Calculated properties

When a palladium (111) contact to 1L-PdSe2 is calculated with r2SCAN+rVV10 with HSE06 band edges (remark: this method failed a lab check: a barrier's change between two contacts, against spectra), the electron injection barrier is 1.01 eV and the hole injection barrier is 1.23 eV.
When the platinum (110) (Fm-3m)/Mg2NF (101) (I41/amd) contact, fit 3 is calculated with r2SCAN+rVV10 with HSE06 band edges (remark: this method failed a lab check: a barrier's change between two metals on one substrate), the electron injection barrier is 2.33 eV and the hole injection barrier is 1.35 eV.